Calculated properties

tetragonal MgSn5O6 (P4mm), +1.6% biaxial strain in the (001) plane by SevenNet-0+D3(BJ) (machine-learned potential) → V/N 17.9 Å³ per atom
tetragonal La2AlRuO6 (P4/mmm), at 1.5 GPa by LDA → unit-cell parameter a 3.816 Å, unit cell dimension c 7.616 Å, crystal density 7.513 g/cm3, mean NN distance 2.037 Å, smallest first-neighbour distance of aluminum 1.824 Å, largest Al–ligand distance in the first coordination shell 1.908 Å